Computed values

MACE-MPA-0 (machine-learned potential) predicts that a neutral vacant tin site in SnSi2Ge3 (P3m1) (24-atom supercell, referenced to the pure elements) has an E_form of 1.1 eV.
SevenNet-0 (machine-learned potential) predicts that a neutral vacant carbon site in zinc-blende GeC (32-atom host supercell, C-rich regime) has an E_form of 0.5 eV.
DFT (PBEsol) gives a neutral vacant phosphorus site (site 3 of 5) in Ga6P5As (P3m1) (48-atom supercell, referenced to the pure elements) an E_form of 3.1 eV.
DFT (PBEsol) predicts that a neutral vacant niobium site (12-fold site) in Nb5Se4 (I4/m) (27-atom host supercell, Se-rich regime) has an E_form of 0.5 eV.
DFT (PBE) predicts that a neutral vacant nitrogen site in HfZrCN (R3m) (28-atom supercell, referenced to the pure elements) (remark: doubtful: it includes the strain energy of another functional's geometry) has an E_form of 3.0 eV.
PET-OMat-S (machine-learned potential) predicts that a neutral Sc vacancy in Sc2InN3 (Immm) (30-atom cell, from the pure elements) has an E_form of 8.7 eV.
rev-vdW-DF2 gives neutral interstitial boron in B5P3As2 (R3m) (40-atom supercell, referenced to the pure elements) an E_form of 4.9 eV.
DFT (LDA) predicts that a neutral Al-on-In antisite in InGaAl2N4 (P-42m) (32-atom cell, from the pure elements) (remark: doubtful: it includes the strain energy of another functional's geometry) has an E_form of -3.1 eV.